First-principles data

We ran CCSD(T) at the basis limit on the insertion channel of the Al(CH3) + FH2Si-Cl reaction and found that its insertion barrier is 20.56 kJ/mol and its reaction energy is -162.22 kJ/mol.

When the oxidative addition of the H3Si–SiH2F bond to Al(CH3) is calculated with CCSD(T) (Psi4, basis: cc-pV(T+d)Z), the insertion barrier is 64.32 kJ/mol.

When the oxidative addition of the H3Si–SiH3 bond to CCl2 is calculated with CCSD(T) at the basis limit, the insertion barrier is 13.90 kJ/mol, the reaction energy is -309.51 kJ/mol and the singlet-triplet gap of the attacker is 90.67 kJ/mol.

When the oxidative addition of the H3Si–OCH3 bond to GaH is calculated with CCSD(T) at the basis limit, the insertion barrier is 49.60 kJ/mol and the reaction energy is -54.90 kJ/mol.

We ran r2SCAN (Psi4) on the insertion of GeH(NH2) into H3Si-SiH3 and found that its insertion barrier is 52.07 kJ/mol.